Computed values

Task: estimate the r²SCAN result for Cu2O(AsO4) (space group Pnnm).
Answer: electric field gradient V<sub>zz</sub> at As 7.54 ×10²¹ V/m², As-site field-gradient asymmetry parameter 0.72, As quadrupolar coupling constant C<sub>Q</sub> (absolute value) 56.7 MHz and highest nuclear quadrupole resonance frequency of arsenic 30.7 MHz

Q: What does r²SCAN+U give for FrMgCoF<sub>6</sub> (francium magnesium cobalt fluoride) (space group Imma)?
A: The net spin moment is 0.00 Bohr magnetons per atom.

Task: estimate the r²SCAN result for MgCoSn (space group Pnma).
Answer: bulk modulus B 71 GPa

Q: What does r²SCAN+U give for Cs<sub>3</sub>NpCl<sub>6</sub> (cesium neptunium chloride) (space group C2/m)?
A: The formation energy per atom is -2.35 eV/atom.

Task: estimate the r²SCAN+rVV10 result for C<sub>5</sub>H<sub>4</sub>OS<sub>3</sub> (space group P2<sub>1</sub>/c).
Answer: calculated lowest direct bandgap 2.82 eV

Q: What does r²SCAN+U give for SrTi<sub>4</sub>O<sub>8</sub> (strontium titanium oxide) (space group C2/m)?
A: The volume is 14.3 Å^3/atom.

Task: estimate the r²SCAN result for PtZn<sub>4</sub> intermetallic (space group I4/m).
Answer: lightness in the CIE L*a*b* color space 84, a* coordinate in CIELAB color space 2, CIE b* 4 and CIE 1976 a,b chroma 5

Q: What does r²SCAN give for HfIrPtCu intermetallic (space group Pmmm)?
A: The lightness in the CIE L*a*b* color space is 81, the a* coordinate in CIELAB color space is 0.00, the CIE b* is -1 and the CIE 1976 a,b chroma is 1.

Task: estimate the r²SCAN result for Nb2Cr3Si (space group P63/mmc).
Answer: interband ε<sub>2</sub> at 0.5 eV 91, interband ε<sub>2</sub> at 0.75 eV 56, interband ε<sub>2</sub> at 1 eV 49, interband ε<sub>2</sub> at 1.25 eV 56, interband ε<sub>2</sub> at 1.5 eV 46 and interband ε<sub>2</sub> at 2 eV 35

Task: estimate the r²SCAN+rVV10 result for TlCuAmSe<sub>3</sub> (thallium copper americium selenide) (space group Cmcm).
Answer: volume 25.6 Å^3/atom

Task: estimate the r²SCAN result for Cs<sub>2</sub>KCrH<sub>6</sub> (cesium potassium chromium hydride) (space group Fm-3m).
Answer: hydrostatic pressure coefficient of the energy gap 71.1 meV/GPa, calculated dE_g/d ln V -1.59 eV, calculated hydrostatic deformation potential of the lowest direct gap (dE/d ln V) -1.71 eV, relative change in magnetic moment per unit volumetric strain, (dM/M)/(dV/V) 0.11 and bulk modulus under hydrostatic loading 22.4 GPa

Task: estimate the r²SCAN+rVV10 result for C4H12ORe (space group C2/c).
Answer: shear modulus of elasticity 7.9 GPa, Young modulus 19.3 GPa, Poisson's ratio 0.22, theoretical density 2.82 g/cm3, bulk modulus under hydrostatic loading 11.5 GPa and A^U 0.13